Computed values

Within DFT (PBEsol), trigonal EuLaPt₂Zn₂ (P3̄m1) is found to have a lowest ω_opt(Γ) (< 0 if imaginary) of 63.15 1/cm.